Calculated properties

(11-20) Be2Hf surface (P6/mmm), 3.8-Å-thick slab; r2SCAN; theoretical band-gap energy 0.00 eV
Ti2MoSi2 (P4/mbm), Va(Mo)[0], 40 atoms per supercell, pure elements as reference; LDA (remark: doubtful: it includes the strain energy of another functional's geometry); E_f 3.11 eV
Y2OS2 (P2_1/c), As(S) (5-fold site), site fraction 1/16; r2SCAN; net μ_spin per cell 1 μ_B; highest spin magnetic moment among all atomic sites 0.471 μ_B
Ti4N (Cmmm); HSEsol; density of states N(E) averaged over approximately E_F ± 0.4 eV 0.393 states/eV per atom
TiSn4S10 (P-3m1), Ti(i)[0], 45 atoms per supercell, pure elements as reference; r2SCAN+D3(BJ) (remark: doubtful); E_f -1.29 eV
orthorhombic Ga2Se3 (Imm2), Va(Ga)[0], 45-atom simulation cell, Se-rich chemical potentials; r2SCAN+D3(BJ)-ATM (remark: doubtful: it includes the strain energy of another functional's geometry); E_f 1.96 eV
Ca2MnSbO6 (C2/m), neutral Sb vacancy, 40-atom cell; PBEsol+DMFT (remark: not the ground state); largest persistent d-electron local moment in the paramagnet 2.986 μ_B; largest instantaneous d-electron local moment 3.189 μ_B
Hf3Cu (P4/mmm); PET-OMat-S (machine-learned potential); Hill shear modulus 55.82 GPa; Hill-averaged Young's modulus 144.2 GPa; elastic constant C11 187.2 GPa; elastic constant C12 71.32 GPa; elastic constant C13 88.62 GPa; elastic constant C33 164.7 GPa
Cs2MgI4 (I4/mmm), Va(Cs)[0], 35 atoms per supercell, pure elements as reference; r2SCAN+rVV10 (remark: doubtful: it includes the strain energy of another functional's geometry); E_f 4.89 eV
La2PdNiCu (P21/m); r2SCAN; E_form -0.44 eV per atom
BaRuO3 (Imma); PBEsol+DMFT; largest persistent d-electron local moment in the paramagnet 1.006 μ_B; largest instantaneous d-electron local moment 1.760 μ_B; quasiparticle mass enhancement 1/Z 2.146
Hf2ZrIrN (Cmcm); GAM; density of states N(E) averaged over approximately E_F ± 0.2 eV 0.512 states/eV per atom
(0 0 1) Mg6Pd5Sn surface (Immm), 13.3-Å-thick slab; r2SCAN; average distance from each atom to its closest neighbor 2.717 Å; slab thickness between the outermost nuclei 11.62 Å; shortest interatomic contact 2.628 Å
Ti2Ag (I4/mmm), Rh(Ag), site fraction 1/9; PBEsol; substitutional energy -1.06 eV
AgAuIn2Te8 (P-1); optB88-vdW (remark: doubtful: it includes the strain energy of another functional's geometry); E_form -0.15 eV per atom
MoN (P3m1), Sb(Mo), site fraction 1/18; PBEsol; substitutional energy 4.16 eV